crystal	symmetry	method	remark	E_mix (ref. BiSb3S4Te2 and BiSb3S4Se2, both Cm) [meV atom⁻¹]
BiS4Sb3SeTe	Cm	r2SCAN+rVV10	doubtful: it includes the strain energy of another functional's geometry	1.786